DFT results

With PBEsol, we obtain for IrOsO4 [I41md] a magnetization M of 0.00 μB/atom.

With r2SCAN, we obtain for CdVF4 [P21/c] (remark: the magnetic order is undecided) a magnetization M of 0.50 μB/atom.

With PBEsol, we obtain for KN3 [R-3m] a magnetization M of 0.00 μB/atom.

With PBE, we obtain for Ag2HgI4 [I-4] a magnetization M of 0.00 μB/atom.

With PBE, we obtain for W2Al [P-3m1] a magnetization M of 0.00 μB/atom.

Calculations on Ag2FeSnS4 [I-42m] with PBE yield a magnetization M of 0.00 μB/atom.

With PBE, we obtain for KNaThF6 [P-3] a magnetization M of 0.00 μB/atom.

Calculations on BaMg3Se4 [I-42m] with HSEsol yield a magnetization M of 0.00 μB/atom.

With r2SCAN, we obtain for TlSe-type TlInS2 a magnetization M of 0.00 μB/atom.

Calculations on MgIn2Se4 [P21/m] with r2SCAN yield a magnetization M of 0.00 μB/atom.

Calculations on ThMnB4 [Pbam] with r2SCAN yield a magnetization M of 0.00 μB/atom.

With PBEsol, we obtain for CsNdRu4As4 [P4/mmm] (remark: 4f moments left out) a magnetization M of 0.00 μB/atom.